DFT results

[rev-vdW-DF2//r²SCAN+rVV10] (101) face of α-cristobalite (SiO₂) bearing 4.9 single silanols (≡Si–OH) per square nanometre, reaction O-H* + Ge2H6 → O-GeH3* + GeH4 (first ligand exchange; GeH3 = germyl), in-plane supercell area of 1.63 nm² (remark: not checked against measurements): E_ads before reaction (negative = bound) = -0.32 eV, E_rxn (non-interacting reactants to non-interacting products) = 0.03 eV, overall reaction energy at the most favourable site found (isolated reactants → isolated products) = -0.05 eV, energy of the adsorbed products relative to the separated reactants, prior to desorption = -0.17 eV, desorption energy of the gas-phase product = 0.20 eV